First-principles data

Calculations on Co(i) migration in hexagonal B2Ta in P6/mmm with RPBE on r²SCAN geometries (remark: not checked against measurements) yield an in-plane migration barrier, (001) plane of 3.01 eV, a 3D migration barrier of 3.18 eV, a solution energy at the highest saddle point, relative to bulk Co of 6.81 eV, a true interstitial energy above the ground-state configuration on a host lattice site of 2.77 eV and a migration barrier for purely interstitial diffusion, without occupying a host lattice site of 0.24 eV.

Calculations on a vacancy on the O sublattice at the 180° ferroelectric domain wall on (010) in polar orthorhombic (Pca2₁) ZrO2 (tetragonal order parameter reversed, polar layers unshifted, local Pbca symmetry, defect charge 0, position (0.25, 0.75, 0.25) in the nonpolar reference cell, O site with CN = 3, one defect per 54 Å² of DW) with PBEsol on r²SCAN+rVV10 geometries (remark: not checked against measurements) yield a defect–wall interaction energy, with attraction counted as positive of 0.019 eV and a defect energy offset between the two domains, magnitude of 0.000 eV.

Calculations on Ru incorporated on the Hf sublattice in m-HfO2 (spin magnetic moments of 2 and 3 μB in charge states +2 and +1, respectively) with DD-r²SCAN yield a ΔQ (+2/+1) of 4.15 amu^½ Å and a ΔR_max between charge states +2 and +1 of 0.42 Å.

With DLPNO-CCSD(T)/CBS//B3LYP-D4 plus ωB97M-V/SMD solvation, we obtain for aqueous-phase scission of the silicon–nitrogen bond in Si(OH)3-NHBH2 (a molecular model for SiBN) by HF (3 added explicit waters, c(etchant) = 1 mol/L, along the associative path) (remark: this method missed its lab check; ωB97M-V's Si-N barriers are far below those from measured etch rates) a Gibbs free energy barrier at 25 °C (largest rise from the reactants or any preceding minimum) of 77.2 kJ mol⁻¹ and a base-10 logarithm of the per-bond Eyring rate in s⁻¹ at 25 °C and an etchant concentration of 1 mol L⁻¹ of -0.7.

With HSE06 ΔSCF on r²SCAN+rVV10 geometries, we obtain for a C atom (in CHO2; bonded to H and 2 O) of reacted HCOOH (split into CHO2 (on Si) and H (on Si)) on bare Si(100), with buckled dimers (p(2×2)) (coverage 0.85 per nm²) (remark: other products may be lower; less sure, as electrons probably drifted into a level that the hole pulls down) a C 1s binding energy (referenced to the vacuum level of the adsorbate-free surface, calibrated to one measured line) of 293.33 eV.

With PBE0-D3(BJ)//ωB97X-D3(BJ), we obtain for the gas-phase dissociative electron attachment e⁻ + Ba(OH)2 → Ba(OH)⁻ + OH (remark: not checked against measurements) a reaction threshold energy from thermochemistry at 0 K of 3.72 eV.

With LC-ωPBE-D3(BJ)/SMD//B3LYP-D4, we obtain for the aqueous reaction H2O + [Si(OH)3(OAl(OH)3)]⁻ → Si(OH)4 + [Al(OH)4]⁻ (1 mol dm⁻³ in pure water, undissociated forms, no explicit solvent) (remark: checked against only a few measurements) a free energy of reaction ΔGr (T = 25 °C) of 24.9 kJ mol⁻¹.

Calculations on an O atom (bonded to 4 In; 3.01 Å from the defect) at an O vacancy holding two H (charge +2; as one H on metal and a hydroxyl; the missing O was bonded to 4 In; nearest metals In at 2.0 Å, In at 2.1 Å, In at 2.7 Å, In at 2.8 Å and In at 3.8 Å) in non-crystalline In2O3 with LAK on r²SCAN geometries (remark: such values missed their lab check; a learned potential made the glass) yield an oxygen-17 quadrupolar coupling C_Q of 1.86 MHz.